α-dysprosium(III) sulfide was studied in r²SCAN, where its rms displacement along one axis at 0 K (Dy) equals 0.033 Å and its rms displacement along one axis at 0 K (S) equals 0.049 Å.

Within r2SCAN+U and HSE06, Cs2 F6 K1 V1 (R3̄m) is found to have a highest polar longitudinal frequency of 554 cm-1.

O12 Te3 W1 (P2) was studied in r²SCAN, where its largest shear thickness coupling k2 equals 3.6 %, its largest clamped film e31f equals 0.42 C/m² and its largest harvesting figure equals 2.1 GPa.

Ba2 Ni1 O4 (I4/mmm) was studied in r2SCAN+U, where its rms displacement at 298 K (Ba, c) equals 0.074 Å, its rms displacement at 298 K (Ba, perpendicular to c) equals 0.078 Å, its rms displacement at 298 K (Ni, c) equals 0.071 Å, its rms displacement at 298 K (Ni, perpendicular to c) equals 0.064 Å, its rms displacement at 298 K (O, c) equals 0.093 Å and its rms displacement at 298 K (O, perpendicular to c) equals 0.089 Å.

Within r²SCAN, Be1 Cd1 Te2 (Pmc2₁) is found to have a powder d of 19.5 pm/V, a largest d with pump and harmonic polarised alike of 41.3 pm/V and a Miller ratio of 0.081 pm/V.

B1 Ca2 F1 N2 (Pnma) (for T = 600 K) was studied in r²SCAN, where its lattice thermal conductivity within one 100 nm grain (a) equals 1.9 W/(m K), its lattice thermal conductivity within one 100 nm grain (b) equals 3.0 W/(m K) and its lattice thermal conductivity within one 100 nm grain (c) equals 1.4 W/(m K).

Within HSE06 + SOC, Cd2 Sb2 Sr1 (P3̄m1) is found to have a undoped Seebeck coefficient (a, 300 K) of -314 μV/K, a undoped Seebeck coefficient (a, 600 K) of -256 μV/K, a undoped Seebeck coefficient (a, 900 K) of -200 μV/K, a undoped Seebeck coefficient (c, 300 K) of 584 μV/K, a undoped Seebeck coefficient (c, 600 K) of 493 μV/K and a undoped Seebeck coefficient (c, 900 K) of 399 μV/K.

KHoP4O12 (C2/c) (at 300 K) was studied in r²SCAN, where its cubic forces at classical thermal displacements percent of harmonic equals 13, its four phonon percent of heat carrying phonons scattering equals 16 and its tunnelling percent of conductivity equals 31.

Electron carriers in S2 Sb2 Te1 (R3m) was studied in r2SCAN + SOC (remark: The undoped crystal's own electrons and holes change the coefficient by 10 μV/K or more up to 10¹⁸ per cm³ at 600 K and up to 10¹⁹ at 900 K, and the second set's often at heavier doping and lower temperature too. Those values, of which some even have their sign reversed, hang on the gap, and on giving electrons and holes the same relaxation time. r2SCAN usually makes a gap too narrow. HSE06 gives these bands a gap of 0.70 eV), where its highest power factor over relaxation time (with a coefficient of at least 100 microvolt per K, 300 K) equals 3.7 ×10¹⁰ W/(m K² s) and its highest power factor over relaxation time (with a coefficient of at least 100 microvolt per K, 600 K) equals 9.4 ×10¹⁰ W/(m K² s).

Within r²SCAN, Ag2MgPdF6 (C2/m) (remark: has imaginary modes; without LO-TO splitting) is found to have a highest zone-center phonon frequency of 549 cm⁻¹.

Within r²SCAN, beta-Y₂NCl₃ (for T = 300 K) is found to have a lattice thermal conductivity (a) of 1.2 W/(m K), a lattice thermal conductivity (b) of 7.3 W/(m K) and a lattice thermal conductivity (c) of 2.2 W/(m K).

S4 Ta1 Tl3 (I4̄3m) was studied in r2SCAN+rVV10 and r2SCAN (remark: signs depend on the cell's orientation), where its piezoelectric stress coefficient (e14) equals -0.49 C/m².